C14H19NO5 [P1] by r2SCAN+rVV10 → effective mass of electrons 46.00 mₑ
ZnAl4S7 [Pmn21] by r2SCAN+rVV10 → average volume per atom 24 Å^3/atom
cubic ScMgAuGa [F-43m], 197Au Mössbauer parameters by r²SCAN → ΔEQ(Au) 0.00 mm/s
monoclinic Al(OH)2I·2H2O [C2/c] by r2SCAN+rVV10 → Vzz(Al) -1.50 ×10²¹ V/m², asymmetry parameter η of the Al EFG tensor 0.52, absolute value of the nuclear quadrupole coupling constant of aluminum 5.30 MHz, frequency of the uppermost Al NQR line 1.52 MHz, Vzz(I) 5.36 ×10²¹ V/m², asymmetry parameter η of the I EFG tensor 0.64
Zr10NiSnSb4 [I422] by r²SCAN → second-order elastic constant C11 228 GPa, second-order elastic constant C12 95.2 GPa, second-order elastic constant C13 63.7 GPa, second-order elastic constant C33 182 GPa, second-order elastic constant C44 40.3 GPa, second-order elastic constant C66 79.1 GPa
HfZr2Ru5Si2 [P4/mbm] by r²SCAN → optical dielectric constant (real part, 633 nm) 14, imaginary dielectric function ε2(633 nm) 26
triclinic BaFe(BO3)2 [P-1] by r2SCAN+U → 5p-projected electron count per Ba site in the occupied bands 5.9, barycentre of the filled part of the Ba 5p band referenced to the valence band edge Ev -10.35 eV, 3d-projected electron count per Fe site in the occupied bands 5.6, barycentre of the filled part of the Fe 3d band referenced to the valence band edge Ev -5.78 eV, 2p-projected electron count per B site in the occupied bands 1.0, barycentre of the filled part of the B 2p band referenced to the valence band edge Ev -4.40 eV
cubic Ta6PtSb [Pm-3] by r²SCAN → DOS at the Fermi level 1.21 per eV per atom
orthorhombic K2SrNpF8 [Pmmm] by r2SCAN shifted to the HSE06 gap → long-wavelength refractive index 1.47, optical dielectric constant 2.16, index of refraction n for 589 nm light 1.48, zero-frequency electronic birefringence Δn(0) 0.014, birefringence at a wavelength of 589 nm 0.015, Abbe number Vd 82
rhombohedral MnSi(BO3)2 [R-3] by r2SCAN+U → largest on-site spin moment (sphere-integrated) 4.35 μ_B
cubic YScNiRu [F-43m] by r²SCAN → DOS at the Fermi level 0.34 per eV per atom
orthorhombic La3Pd2Zn2Si4 [Immm] by r²SCAN → DOS at the Fermi level 0.54 per eV per atom